Calculations on Zr$_2$CN [C2/m] (at the lattice parameters of Ti$_2$CN) with DFT (LDA) yield a density of electronic states g(E) within roughly 0.2 eV on either side of the Fermi level of 0.216 states/eV per atom.